tetragonal zirconium oxide, +3.6% [110] uniaxial strain, lateral dimensions fixed by LDA (remark: doubtful) -> m$_{h}$* (harmonic average over directions) 1.306 m0
Pb$_{2}$BiTaO$_{6}$ in Amm2 by GGA-PBE -> m$_{h}$* (harmonic average over directions) 0.670 m0
La$_{2}$YLuO$_{6}$ in Pm, +3% [100] uniaxial strain, lateral dimensions fixed by GGA-PBE (remark: doubtful) -> m$_{h}$* (harmonic average over directions) 3.073 m0
FeGa3 in P42/mnm by LAK -> m$_{h}$* (harmonic average over directions) 1.946 m0